DFT results

crystal & system & method & remark & result \\
\hline
(110)-oriented GaAs whose outermost Ga atoms each carry one OH and whose outermost As atoms each carry one H & Si atom (in C3H9Si; bonded to 3 C, and to O of the surface) of the adsorbed product of the step O-H* + SiMe3(NMe2) → O-SiMe3* + HNMe2, surface coverage 0.74 nm⁻² & r2SCAN+rVV10 & the surface is metastable, as it has a lower form; the product may have lower forms & distance from Si to its nearest bonded C neighbour 1.86 Å; distance from Si to its farthest bonded C neighbor 1.88 Å; bond length between adsorbate Si and surface O 1.64 Å; height above the topmost non-hydrogen atom of the adsorbate-free surface 1.5 Å \\
p(2×2) asymmetric-dimer reconstruction of clean Si(100) & Si atom (in C3H9Si; bonded to 3 C, and to Si of the surface) of reacted SiMe3(OH) (split into C3H9Si (on Si) and OH (on Si)), surface coverage 0.85 nm⁻² & r2SCAN+rVV10 & other products may be lower & distance from Si to its nearest bonded C neighbour 1.87 Å; distance from Si to its farthest bonded C neighbor 1.88 Å; bond length from adsorbate Si to surface Si 2.35 Å; height above the topmost non-hydrogen atom of the adsorbate-free surface 2.0 Å \\
bare, unpassivated NiSi(010) (space group No. 62, Pnma setting, b shortest) & Si atom (bonded to 3 C and N) of intact adsorbed SiMe3(NMe2), surface coverage 0.89 nm⁻² & r2SCAN+rVV10 & the thin slab distorts; the surface is metastable, as it has a lower form & distance from Si to its nearest bonded C neighbour 1.85 Å; distance from Si to its farthest bonded C neighbor 1.87 Å; bond length d(Si-N) 1.87 Å; height above the topmost non-hydrogen atom of the adsorbate-free surface 3.3 Å \\
4H-SiC(0001), with one H on each top Si atom & surface Si atom (bonded to 3 C, and to Hf of the adsorbate; 0.1 Å above the adsorbate-free surface's top heavy atom) beside the adsorbed product of the step Si-H* + HfCl4 → Si-HfCl3* + HCl, coverage 1.02 per nm² & r2SCAN+rVV10 & the product may have lower forms & distance from Si to its nearest bonded C neighbour 1.91 Å; distance from Si to its farthest bonded C neighbor 1.93 Å; length of the Si-Hf bond to the adsorbed species 2.89 Å \\
pristine AlN (10$\bar{1}$0) facet & Si atom (bonded to 3 C and N) of intact adsorbed SiMe3(NMe2), surface coverage 1.08 nm⁻² & r2SCAN+rVV10 & at best metastable, as a reacted form is lower & distance from Si to its nearest bonded C neighbour 1.86 Å; distance from Si to its farthest bonded C neighbor 1.88 Å; bond length d(Si-N) 1.86 Å; height above the topmost non-hydrogen atom of the adsorbate-free surface 3.2 Å \\
H_fcc/Ru(0001) at θ_H = 1 & Si atom (in C7H20NSi, which has no bond to the surface; bonded to 3 C and N) of reacted SiMe3(NEt2) (turned into C7H20NSi (with H from the slab, with no bond to the surface)), surface coverage 0.99 nm⁻² & r2SCAN+rVV10 & other products may be lower & distance from Si to its nearest bonded C neighbour 1.85 Å; distance from Si to its farthest bonded C neighbor 1.87 Å; bond length d(Si-N) 1.88 Å; height above the topmost non-hydrogen atom of the adsorbate-free surface 4.5 Å \\
clean c-TaN(100) with a distorted structure & Si atom (in C3H9Si; bonded to 3 C, and to Ta of the surface) of reacted SiMe3(NHSiMe3) (split into C3H10NSi (on Ta) and C3H9Si (on Ta)), surface coverage 0.65 nm⁻² & r2SCAN+rVV10 & the thin slab distorts; the surface is metastable, as it has a lower form; other products may be lower & distance from Si to its nearest bonded C neighbour 1.89 Å; distance from Si to its farthest bonded C neighbor 1.92 Å; bond length between adsorbate Si and surface Ta 2.67 Å; height above the topmost non-hydrogen atom of the adsorbate-free surface 2.0 Å \\